Computed values

Compound & Symmetry & Method & Result \\
\hline
Sr$_2$CaAl$_2$As$_4$ & C2/m, no. 12 & r2SCAN+rVV10 & Pugh ratio (K/G) 1.68; longitudinal speed of sound 4.60 km/s; shear-wave speed c$_s$ 2.65 km/s; Debye-averaged speed of sound 2.94 km/s; Debye temperature (Θ$_D$) 300 K; minimum phonon thermal conductivity 0.65 W/m·K \\
Zr$_4$Ta$_3$ & I4/mmm, no. 139 & r2SCAN & plasma frequency 5.00 eV; v$_F$,rms 3.67 ×10⁵ m/s; electrical resistivity times electron MFP 7.77 ×10⁻¹⁶ Ω m²; minimum plasma frequency 3.30 eV; maximum plasma frequency 5.66 eV; ρλ product along the best axis 6.10 ×10⁻¹⁶ Ω m² \\
Sm-type thulium & - & r2SCAN & volume-normalized absorption cross section of a small nanosphere in water (400–700 nm) 17 μm²/μm³; volume-normalized absorption cross section of a small nanosphere in water (700–1350 nm) 5.3 μm²/μm³ \\
Dy$_3$InN & Pm$\bar{3}$m, no. 221 & r2SCAN & reflection dip wavelength λ$_{dip}$ 470 nm; reflectance at the dip 48 % \\
Ba2BiCu2S5 & C2/m & r2SCAN & free-carrier plasma energy without interband screening 1.32 eV; lowest principal unscreened plasma frequency 0.42 eV; energy of the lowest plasmon mode 0.88 eV; transparency bandwidth above the plasmon resonance 0.00 eV; solar absorptance of an opaque sample 75 %; visible light transmittance of a 10 nm film 84 % \\
Fe$_3$RhPd$_4$ & Pmma, no. 51 & r2SCAN & electronic DOS at the Fermi energy 0.56 per eV per atom \\
Sr$_2$IrSn$_6$ & Amm2, no. 38 & r2SCAN & 5d orbital population per Ir atom (occupied states) 8.3; Ir 5d-band center vs. E$_F$ (occupied states) -2.44 eV; 5s orbital population per Sn atom (occupied states) 1.5; Sn 5s-band center vs. E$_F$ (occupied states) -7.20 eV; 5p orbital population per Sn atom (occupied states) 2.8; Sn 5p-band center vs. E$_F$ (occupied states) -2.50 eV \\
Mn5Ir & C2/m & r2SCAN & elastic stiffness constant C$_{44}$ 104 GPa; elastic stiffness constant C$_{55}$ 58.9 GPa; elastic stiffness constant C$_{66}$ 109 GPa; elastic stiffness constant C$_{15}$ 20.1 GPa; elastic stiffness constant C$_{25}$ 1.1 GPa; elastic stiffness constant C$_{35}$ -35.5 GPa \\
Sr$_2$IrGa$_6$ & P$\bar{3}$m1, no. 164 & r2SCAN & 5d orbital population per Ir atom (occupied states) 8.1; Ir 5d-band center vs. E$_F$ (occupied states) -2.73 eV; 4s orbital population per Ga atom (occupied states) 1.2; Ga 4s-band center vs. E$_F$ (occupied states) -6.23 eV; 4p orbital population per Ga atom (occupied states) 2.2; Ga 4p-band center vs. E$_F$ (occupied states) -3.14 eV \\
Sr$_2$YPaN$_4$ & P2/m, no. 10 & r2SCAN shifted to the HSE06 gap & theoretical absorption threshold measured from the band-gap energy 0.29 eV; photon energy at which the direct absorption coefficient reaches 10 μm⁻¹ 2.88 eV; direct absorption coefficient at 589 nm 1.6 per μm; η$_{max}$ of an ideal 0.5 μm thick solar cell (direct transitions only) 18.7 % \\
Ta$_2$Nb$_5$Mo$_4$ & C2/m, no. 12 & r2SCAN & free-carrier plasma energy without interband screening 6.63 eV; lowest principal unscreened plasma frequency 5.77 eV; energy of the lowest plasmon mode 10.85 eV; negative of the ratio of the real to the imaginary part of the permittivity at 633 nm 0.13; solar absorptance of an opaque sample 33 %; visible light transmittance of a 10 nm film 17 % \\
TbZn & Pm$\bar{3}$m, no. 221 & r2SCAN & free-carrier plasma energy without interband screening 4.16 eV; energy of the lowest plasmon mode 12.82 eV; solar absorptance of an opaque sample 46 %; visible light transmittance of a 10 nm film 25 %; average interband ε₂ between 800 and 2500 nm 20 \\
Sc$_2$Cu$_4$Ga$_3$ & Cmce, no. 64 & r2SCAN & electronic DOS at the Fermi energy 0.51 per eV per atom \\
Tm$_2$Au & Pnma, no. 62 & r2SCAN & elastic stiffness constant C$_{44}$ 39.9 GPa; elastic stiffness constant C$_{55}$ 16.1 GPa; elastic stiffness constant C$_{66}$ 39.2 GPa \\
NaLi$_2$RhF$_6$ & R3, no. 146 & r2SCAN & electron density-of-states effective mass 27 m₀; effective density of states in the conduction band at 300 K 3.5e+21 cm⁻³; E$_{CB2}$ − E$_{CB1}$ 0.02 eV; hole eff. mass 27 m₀; hole DOS mass m$_{dh}$ 42 m₀; effective density of states in the valence band at 300 K 6.8e+21 cm⁻³ \\
K$_2$PaUTe$_4$ & P2/m, no. 10 & r2SCAN+rVV10 & 5f orbital population per U atom (occupied states) 3.1; U 5f-band center vs. E$_F$ (occupied states) -0.87 eV; 5s orbital population per Te atom (occupied states) 1.7; Te 5s-band center vs. E$_F$ (occupied states) -11.57 eV; 5p orbital population per Te atom (occupied states) 4.6; Te 5p-band center vs. E$_F$ (occupied states) -3.21 eV \\